DFT results

| Compound | Space group | Case | Method | Remark | Result |
|---|---|---|---|---|---|
| AlSr2Zn3 | P-6m2, #187 | - | HSE | - | calculated band gap 0.00 eV |
| CuGaIrZn | F-43m, #216 | - | r²SCAN | - | density of states within about 0.2 eV of the Fermi level 0.371 states/eV per atom; mean Fermi velocity 8.471 10⁵ m/s; Drude plasma energy (mean over directions) 7.413 eV; resistivity times mean free path, ρλ (mean over directions) 7.966 10⁻¹⁶ Ω m² |
| Hf5Pt3 | P-4m2, #115 | using the Ti5Pt3 cell parameters | r²SCAN | - | lowest optical phonon at the zone centre (negative if imaginary) 98.56 cm⁻¹ |
| Fe3RuSi4 | Im-3m, #229 | - | r²SCAN | doubtful: the average over energy may be far from the value at the Fermi level itself, and can even change the other way | density of states within about 0.4 eV of the Fermi level 0.317 states/eV per atom |